According to LDA, TiCrAl6 (P4/mmm) has an electronic density of states near the Fermi level (within about 0.2 eV) of 0.583 states/eV per atom, a spin polarization P close to the Fermi level of 40.05 % and a largest atomic spin magnetic moment of 0.878 μ_B.
At the r²SCAN+D3(BJ) level, 1T-SiTe2 (ε_[11-20] = +3%, uniaxial) shows an electronic density of states near the Fermi level (within about 0.2 eV) of 0.377 states/eV per atom, a mean Fermi speed of 5.055 10⁵ m/s, an E_strained − E_unstrained of 3.085 meV/atom and a uniaxial stress (tension positive) of 1.280 GPa.
According to LDA, MoWIr4In2 (P4/mmm) has an electronic density of states near the Fermi level (within about 0.2 eV) of 0.490 states/eV per atom.
According to WC, IrCuAl6 (P-6m2) has an electronic density of states near the Fermi level (within about 0.2 eV) of 0.333 states/eV per atom.
At the HSE06 level, Ba2Cu2PSbF2 (P4mm) shows an electronic density of states near the Fermi level (within about 0.2 eV) of 0.229 states/eV per atom.
According to SG4, ScZrP2 (R-3m) (ε_[0001] = -1.2%, uniaxial) has an electronic density of states near the Fermi level (within about 0.2 eV) of 0.369 states/eV per atom, a mean Fermi speed of 6.370 10⁵ m/s, an E_strained − E_unstrained of 1.070 meV/atom and a uniaxial stress (tension positive) of -1.536 GPa.
According to revTPSS, Nb4V2Mo3 (P-3m1) has an electronic density of states near the Fermi level (within about 0.2 eV) of 1.048 states/eV per atom.
According to optB88-vdW, MoIrCu2Al2 (Fmm2) has an electronic density of states near the Fermi level (within about 0.2 eV) of 0.606 states/eV per atom.
According to PBEsol, RuRhCo4 (C2/m) has an electronic density of states near the Fermi level (within about 0.2 eV) of 1.480 states/eV per atom, a spin polarization P close to the Fermi level of -42.31 % and a largest atomic spin magnetic moment of 1.909 μ_B.
At the LDA (VWN) level, TaCuSi (P63/mmc) (at the lattice parameters of HfCuSi) shows an electronic density of states near the Fermi level (within about 0.2 eV) of 0.396 states/eV per atom.
According to HSE06, Cr2GaC MAX phase has an electronic density of states near the Fermi level (within about 0.2 eV) of 0.282 states/eV per atom, a polycrystalline shear modulus in the Voigt-Reuss-Hill approximation of 157.2 GPa, a Young's modulus (Voigt–Reuss–Hill average) of 383.1 GPa, an elastic constant C11 of 428.0 GPa, an elastic constant C12 of 117.0 GPa and an elastic constant C13 of 138.9 GPa.
According to r²SCAN+rVV10, CaCoSb2 (P4/nmm) (pressurized to 6 GPa) has an electronic density of states near the Fermi level (within about 0.2 eV) of 0.501 states/eV per atom, a spin polarization P close to the Fermi level of -2.77 % and a largest atomic spin magnetic moment of 0.867 μ_B.